Relaxed structures from a DFT study of an O vacancy near the interface of orthorhombic HfO2(100) on amorphous Al2O3

They can include metastable forms and reference structures, such as a clean host or a free molecule. Learned potentials proposed many of the starting structures, and made any amorphous part.

A periodic cell (Al108Hf100O361, charge +2), relaxed in HSE06:
569
Lattice="11.312 11.2991 0 -11.2096 11.2991 0 0 0 24.4026" pbc="T T T"
O -7.624 8.133 0.143
O 3.604 8.138 0.11
O -3.751 8.644 0.094
O 7.445 8.711 0.127
O -6.733 10.705 0.114
O 4.484 10.718 0.081
O -5.009 12.882 0.099
O 6.238 12.861 0.114
O 7.137 15.233 0.059
O -4.111 15.256 0.056
O 1.413 3.389 0.189
O -2.671 6.081 0.169
O 1.442 14.698 0.156
O -6.526 15.767 0.232
O -2.608 17.426 0.154
O 10.03 10.068 0.341
O 4.723 15.755 0.251
O -1.211 10.049 0.351
O -0.171 6.454 0.536
O -9.416 10.966 0.513
O 1.82 10.953 0.504
O -2.265 13.497 0.467
O 8.979 13.471 0.486
O -0.104 17.778 0.498
Hf 6.398 11.027 0.929
Hf -4.845 11.064 0.95
Hf -2.434 4.235 1.143
Hf 4.135 6.362 1.051
Hf 1.959 12.952 1.108
Hf -2.37 15.565 1.123
Hf 4.197 17.641 1.058
Hf -0.203 8.328 1.2
Hf -9.305 12.95 1.151
Hf -0.153 19.646 1.181
Hf 1.069 5.063 1.424
Hf 1.124 16.369 1.399
Hf -3.724 7.198 1.504
Hf -8.01 9.693 1.479
Hf 3.242 9.688 1.453
Hf -1.361 11.926 1.529
Hf -5.677 14.33 1.461
Hf 5.578 14.308 1.469
Hf -3.692 18.507 1.494
Hf 9.883 11.929 1.558
O -7.433 13.1 1.823
O 3.816 13.097 1.822
O -3.1 10.901 1.959
O 8.143 10.905 1.968
O -0.661 4.022 2.079
O 1.533 8.553 2.065
O -0.605 15.34 2.063
O 1.584 19.863 2.051
O -5.354 6.179 2.232
O 5.899 6.176 2.235
O -1.828 7.908 2.407
O -1.775 19.22 2.389
O 0.431 1.153 2.502
O 2.804 5.633 2.525
O -6.169 10.189 2.477
O 5.085 10.176 2.453
O 0.485 12.457 2.468
O 2.85 16.935 2.508
O -3.908 14.719 2.556
O 7.347 14.707 2.567
O -7.412 7.978 2.736
O 3.852 7.972 2.722
O -5.151 12.511 2.683
O 6.096 12.504 2.7
O 1.631 3.39 2.783
O -2.92 5.651 2.789
O -0.707 10.245 2.822
O 1.682 14.696 2.758
O -2.869 16.964 2.769
O -0.658 21.542 2.821
O 0.404 6.348 3.136
O -4.165 8.524 3.109
O 7.096 8.515 3.118
O -8.604 10.901 3.129
O 2.655 10.885 3.123
O 0.451 17.662 3.108
O -1.832 13.064 3.2
O 9.423 13.061 3.227
O -6.326 15.231 3.227
O 4.934 15.239 3.225
Hf -2.473 9.634 3.68
Hf 8.783 9.634 3.677
Hf -6.867 11.948 3.705
Hf 4.383 11.936 3.702
Hf -0.099 14.195 3.748
Hf -0.154 2.897 3.772
Hf -4.683 5.114 3.847
Hf 2.113 7.403 3.771
Hf -4.631 16.42 3.84
Hf 2.159 18.707 3.765
Hf 3.067 4.083 4.11
Hf -1.408 6.347 4.074
Hf -5.942 8.628 4.082
Hf 5.315 8.62 4.079
Hf -10.454 10.871 4.091
Hf 0.812 10.861 4.082
Hf -3.669 13.147 4.064
Hf 7.578 13.139 4.078
Hf 3.115 15.376 4.097
Hf -1.357 17.656 4.054
O 0.95 8.825 4.644
O -3.562 11.077 4.618
O 7.699 11.071 4.629
O -8.038 13.32 4.632
O 3.22 13.316 4.617
O 1.004 20.133 4.638
O -1.301 4.318 4.677
O -5.813 6.588 4.708
O 5.434 6.585 4.709
O -1.247 15.625 4.652
O 0.15 1.307 5.127
O 2.413 5.83 5.134
O -2.074 8.092 5.067
O -6.584 10.377 5.107
O 4.681 10.371 5.104
O 0.208 12.601 5.103
O 2.465 17.127 5.111
O -2.023 19.396 5.066
O -4.299 14.849 5.179
O 6.96 14.847 5.194
O -5.429 12.614 5.343
O 1.301 3.558 5.389
O -3.194 5.821 5.379
O -7.711 8.103 5.361
O 3.548 8.104 5.361
O -0.929 10.347 5.393
O 10.329 10.353 5.392
O 5.833 12.609 5.357
O 1.353 14.853 5.371
O -3.15 17.131 5.355
O -0.188 6.561 5.825
O -4.674 8.842 5.811
O 6.582 8.837 5.817
O -9.189 11.069 5.835
O 2.077 11.062 5.831
O -2.409 13.347 5.815
O 8.843 13.342 5.839
O 4.365 15.594 5.846
O -0.136 17.869 5.801
O -6.899 15.6 5.856
Hf -2.556 4.082 6.403
Hf 4.206 6.358 6.391
Hf -0.299 8.611 6.367
Hf -4.779 10.877 6.358
Hf 6.483 10.872 6.364
Hf -9.271 13.103 6.38
Hf 1.996 13.097 6.368
Hf -2.506 15.392 6.377
Hf 4.266 17.652 6.381
Hf -0.248 19.918 6.361
Hf 0.964 5.14 6.722
Hf -3.535 7.408 6.704
Hf -8.015 9.676 6.715
Hf 3.248 9.671 6.723
Hf -1.268 11.929 6.69
Hf 9.992 11.927 6.707
Hf -5.742 14.177 6.728
Hf 5.524 14.178 6.737
Hf 1.013 16.444 6.692
Hf -3.484 18.707 6.703
O -0.737 3.997 7.312
O -5.215 6.251 7.271
O 6.043 6.255 7.268
O 1.528 8.552 7.285
O -2.977 10.794 7.28
O 8.284 10.785 7.295
O -7.453 13.028 7.296
O 3.818 13.018 7.278
O -0.682 15.295 7.281
O 1.579 19.854 7.27
O 0.46 1.144 7.731
O 2.734 5.665 7.727
O -1.766 7.943 7.726
O 0.514 12.435 7.71
O 2.782 16.962 7.695
O -1.715 19.251 7.736
O -6.224 10.193 7.774
O 5.043 10.188 7.783
O -3.971 14.728 7.756
O 7.297 14.724 7.789
O 1.609 3.395 8.021
O -2.862 5.674 8.005
O -7.371 7.939 7.973
O 3.889 7.941 7.985
O -0.646 10.182 7.987
O -5.095 12.466 7.999
O 6.174 12.465 8.019
O 1.654 14.7 8.004
O -2.796 16.966 7.958
O -0.576 21.479 7.979
O 0.441 17.584 8.434
O 0.392 6.273 8.473
O -4.107 8.516 8.459
O 7.157 8.494 8.481
O -8.569 10.777 8.491
O 2.697 10.774 8.491
O -1.839 13.076 8.459
O 9.419 13.06 8.485
O -6.317 15.274 8.502
O 4.947 15.296 8.487
Hf -0.198 2.865 9.018
Hf -4.672 5.156 9.014
Hf 2.119 7.379 8.985
Hf -2.436 9.697 9.02
Hf 8.843 9.699 9.024
Hf -6.854 11.909 9.015
Hf 4.425 11.9 9.012
Hf -0.154 14.183 8.986
Hf -4.612 16.454 8.992
Hf 2.16 18.691 8.965
Hf 3.083 4.014 9.348
Hf -1.417 6.367 9.339
Hf -10.432 10.812 9.288
Hf 0.827 10.789 9.264
Hf 3.124 15.353 9.312
Hf -1.365 17.679 9.317
Hf -5.91 8.597 9.358
Hf 5.359 8.585 9.39
Hf -3.652 13.175 9.373
Hf 7.618 13.174 9.413
O 5.331 6.525 9.842
O -5.882 6.558 9.839
O 0.922 8.776 9.873
O -3.567 11.143 9.924
O -8.031 13.283 9.939
O 3.243 13.307 9.87
O 0.998 20.095 9.9
O -1.257 4.346 9.997
O 7.696 11.135 9.956
O -1.187 15.661 9.967
O 2.498 17.075 10.216
O 0.177 1.222 10.305
O 2.423 5.745 10.273
O -2.024 8.101 10.338
O 0.23 12.533 10.269
O -4.247 14.904 10.355
O 6.975 14.899 10.41
O -1.966 19.406 10.382
O -6.54 10.352 10.472
O 4.731 10.352 10.492
O -3.186 17.172 10.507
O 1.28 3.48 10.647
O -3.229 5.863 10.598
O -7.739 8.093 10.626
O -0.938 10.395 10.612
O 10.273 10.391 10.556
O 3.51 8.093 10.66
O -5.49 12.673 10.676
O 5.755 12.66 10.71
O 1.36 14.815 10.667
O -4.578 8.903 11.039
O 6.649 8.866 11.073
O 2.096 10.946 11.149
O -2.358 13.385 11.111
O 8.868 13.385 11.15
O -0.208 6.601 11.229
O -9.161 10.944 11.184
O 4.364 15.581 11.21
O -0.14 17.895 11.158
O -6.929 15.552 11.265
Hf 1.957 12.928 11.44
Hf -9.354 12.922 11.537
Hf 4.099 6.305 11.586
Hf -0.248 8.676 11.591
Hf -2.602 15.472 11.618
Hf 4.13 17.621 11.584
Hf -0.207 20.015 11.592
Hf -2.64 4.169 11.665
Hf -4.765 10.891 11.661
Hf 6.522 10.88 11.681
Hf 0.864 5.018 11.881
Hf -3.487 7.454 11.902
Hf 0.854 16.355 11.888
Hf -3.38 18.694 11.918
Hf -1.194 12.021 12.006
Hf -7.867 9.582 12.066
Hf 3.376 9.635 12.081
Hf 10.005 11.904 12.112
Hf 5.407 14.147 12.142
Hf -5.87 14.058 12.201
O -5.359 6.714 12.376
O 5.909 6.654 12.374
O 8.403 10.59 12.629
O -2.86 10.819 12.55
O -0.774 15.37 12.63
O -0.86 4.179 12.671
O 1.477 8.681 12.662
O 3.517 13.219 12.664
O 2.439 17.2 12.71
O 1.552 19.807 12.743
O 2.319 6.027 12.799
O -7.784 13.21 12.779
O 0.352 1.54 12.918
O 0.496 12.921 12.858
O -1.76 8.239 12.972
O -4.094 14.723 12.961
O 7.106 14.97 13.045
O -0.175 21.579 13.044
O -2.827 16.997 13.07
O -1.582 19.34 13.055
O -6.088 9.923 13.179
O -5.072 12.3 13.165
O 6.522 12.47 13.184
O -2.815 5.884 13.251
O 5.237 10.199 13.275
O -0.418 10.331 13.273
O -7.422 7.719 13.368
O 3.944 7.812 13.374
O 1.384 3.721 13.56
O 9.394 13.225 13.748
O 7.345 8.208 13.775
Al -0.353 2.946 13.863
O -3.915 8.128 13.932
Al -2.131 9.921 13.911
O 2.819 10.346 13.92
O -8.437 10.443 13.877
O -1.768 13.217 13.854
Al -0.233 14.228 13.926
O 1.461 15.125 13.885
Al -5.648 7.578 13.966
Al 5.702 7.555 13.962
Al 8.646 9.447 14.015
Al 2.184 18.439 13.997
Al 2.849 2.936 14.115
Al 2.92 14.036 14.141
O 4.432 14.947 14.15
Al 1.218 21.14 14.101
Al 2.507 7.06 14.2
Al 1.153 9.767 14.155
Al 7.768 13.728 14.19
O -6.784 15.002 14.169
Al -3.279 13.961 14.314
O 0.386 17.627 14.384
Al -2.328 7.479 14.529
Al -1.073 18.582 14.643
Al -3.737 5.31 14.658
Al 6.339 11.499 14.718
Al -3.43 16.903 14.715
O -5.421 5.9 14.812
Al -4.798 11.619 14.755
O -5.171 17.238 14.829
Al -7.033 9.918 14.897
Al 4.207 9.863 14.975
O -3.381 10.59 15.114
O 1.521 8.158 15.195
O 7.732 10.437 15.199
Al 4.435 16.307 15.213
O 1.688 19.692 15.238
Al 4.616 5.02 15.277
O 2.797 17.082 15.33
O -1.185 20.269 15.305
O -3.18 3.823 15.358
O 3.092 5.91 15.429
O -1.462 8.905 15.37
O 2.272 13.171 15.414
O -3.041 15.335 15.411
Al 1.032 16.236 15.364
O -6.111 8.43 15.479
O 5.288 8.42 15.458
O 6.977 12.928 15.51
O -4.248 13.104 15.459
O 2.155 2.249 15.631
O 0.72 10.715 15.643
O -10.526 10.923 15.552
O -0.385 15.101 15.575
O -0.5 3.487 15.665
O -2.28 17.84 15.697
O -2.677 6.354 15.787
O -6.169 11.249 15.761
O 5.004 11.227 15.8
Al -9.341 11.909 16.388
O 3.2 9.764 16.471
O -8.13 10.092 16.453
Al 1.628 12.033 16.473
Al -0.262 21.177 16.5
Al 0.927 3.164 16.619
Al -0.379 9.711 16.559
Al -2.029 3.75 16.679
Al -1.794 15.159 16.687
Al -3.089 10.167 16.823
Al 2.162 8.479 16.882
Al 8.161 10.22 16.898
Al 2.295 19.935 16.882
O 4.498 4.664 17.003
Al -5.237 8.027 16.985
Al 6.108 8.053 16.994
O 4.386 16.049 16.962
Al -3.867 13.206 17.145
O -3.514 8.512 17.245
Al 7.324 13.155 17.173
O 1.193 16.554 17.196
O 7.837 8.537 17.28
O -2.128 13.504 17.288
O 1.298 4.737 17.404
Al 2.994 5.538 17.429
O -1.511 10.714 17.41
O 9.775 10.801 17.364
O 9.074 13.436 17.4
Al 2.937 16.955 17.448
O -4.571 17.662 17.436
O -4.769 6.362 17.497
Al 4.295 10.868 17.459
Al -6.85 10.956 17.469
O 0.542 1.654 17.554
Al -2.811 6.701 17.638
Al -2.658 18.109 17.616
O -3.975 11.495 17.666
O 7.254 11.469 17.735
O 0.474 12.577 17.718
O 3.163 18.68 17.717
O 0.801 20.457 17.725
O 3.034 7.257 17.755
O 0.681 8.975 17.755
O 2.796 11.838 17.803
O -8.37 12.022 17.843
O 6.463 14.44 17.839
O 5.301 9.308 17.896
O -5.997 9.352 17.873
O -4.701 14.418 17.95
Al 5.885 16.038 17.921
O -2.337 4.911 17.976
Al -5.221 16.048 17.95
O -2.183 16.322 17.968
O -0.98 6.975 18.207
O -0.912 18.459 18.207
Al -1.169 12.326 18.286
Al 10.172 12.321 18.384
Al 0.247 5.711 18.576
Al 0.271 17.17 18.588
O 5.039 11.491 19.01
O -6.163 11.563 19.012
Al -9.601 12.419 19.1
Al 1.665 12.354 19.114
Al 0.079 19.666 19.208
O 3.174 5.299 19.3
Al 0.02 8.187 19.262
O 3.105 16.653 19.276
Al -4.296 11.391 19.408
Al 6.901 11.365 19.444
O 1.212 6.88 19.462
O -11.063 11.351 19.488
O 1.261 18.366 19.48
Al -6.199 9.147 19.582
Al 4.976 9.178 19.592
O 1.673 2.829 19.744
O -3.309 6.704 19.681
Al 3.058 7.168 19.725
O 1.729 14.129 19.673
O 5.796 16.145 19.684
O -5.355 16.165 19.699
O -3.246 18.052 19.714
Al 3.125 18.506 19.734
O -1.132 2.195 19.799
O -0.454 4.704 19.812
O -6.256 7.419 19.84
O 4.98 7.43 19.846
O -7.971 9.136 19.804
O 3.196 9.125 19.81
O -1.012 13.419 19.759
O -0.363 16.063 19.795
Al -2.261 5.066 19.945
O 0.513 11.085 19.901
O -2.372 11.472 19.853
O 8.805 11.496 19.925
Al -2.181 16.421 19.97
O -1.49 8.796 20.078
O -1.412 20.16 20.128
Al 3.087 15.167 20.204
O -3.247 3.688 20.34
Al 3.073 3.86 20.253
Al -4.976 6.355 20.309
Al 6.284 6.407 20.332
O 6.412 9.939 20.346
O -4.803 9.963 20.315
O -6.781 14.06 20.336
O 4.445 14.078 20.318
O -3.092 14.983 20.327
Al -6.844 12.322 20.427
Al 4.429 12.327 20.418
O -4.358 12.872 20.361
O 6.805 12.88 20.351
Al 0.165 14.506 20.384
Al 0.09 3.194 20.465
O -8.579 11.778 20.455
O 2.749 11.824 20.479
Al -4.926 14.608 20.485
Al 6.252 14.615 20.508
Al -1.023 10.467 20.606
Al 10.224 10.566 20.597
Al -2.588 13.272 20.614
Al 8.591 13.28 20.611
Al 2.029 10.165 20.696
Al -8.993 10.104 20.806
O 0.79 8.862 20.924
O 0.843 20.465 20.887
Al -2.395 7.62 21.114
Al -2.352 18.967 21.128
O -1.989 5.937 21.564
O -1.921 17.285 21.579
O 3.014 7.135 21.79
O 3.081 18.48 21.771
O 2.522 4.268 21.932
O -6.258 11.55 21.922
O 4.997 11.573 21.94
O 2.551 15.608 21.893
O -3.529 8.662 22.007
O 7.701 8.668 22.039
O 0.243 2.729 22.148
O -4.857 6.194 22.052
Al -4.936 10.239 22.075
Al 6.274 10.256 22.085
O 0.294 14.072 22.096
O -4.831 17.519 22.071
O 10.303 10.609 22.347
O -4.985 14.769 22.288
O 6.211 14.758 22.308
Al 0.312 19.493 22.329
O 0.465 6.3 22.441
Al 0.277 8.055 22.387
O 2.736 10.051 22.388
O -1.009 10.508 22.358
O -2.466 13.339 22.383
O 8.752 13.35 22.386
O 0.526 17.736 22.381
O -5.944 8.831 22.521
O 5.255 8.854 22.529
O -8.399 10.023 22.453
Al 2.127 5.871 22.642
Al 2.16 17.215 22.611
Al -7.614 8.476 22.835
Al 3.557 8.514 22.784
Al 1.813 2.972 22.933
O -1.428 7.938 22.885
Al 1.862 14.292 22.893
O -1.377 19.323 22.871
Al -4.661 7.715 23.086
Al 6.541 7.748 23.095
Al 3.653 11.422 23.096
Al -7.541 11.433 23.159
Al -1.242 5.973 23.287
O 7.396 10.851 23.348
Al -1.167 17.326 23.28
Al -1.121 2.46 23.411
Al -2.438 9.536 23.37
Al 8.785 9.567 23.382
O -3.854 10.826 23.367
O -8.455 12.892 23.386
O 2.782 12.906 23.389
Al -3.895 13.77 23.402
Al -1.033 13.788 23.39
Al 7.316 13.753 23.396
Al -5.178 16.246 23.387
Al 6.071 16.236 23.397
O -1.253 4.205 23.784
O 0.816 8.898 23.803
Al 0.261 10.643 23.767
O -1.186 15.542 23.765
O 0.872 20.258 23.778
Al 0.301 21.987 23.785
O -0.142 1.122 24.25
O -0.097 12.4 24.196
O -5.367 6.639 24.301
O 5.902 6.659 24.326
O 2.475 17.122 24.331
O 2.423 5.809 24.366
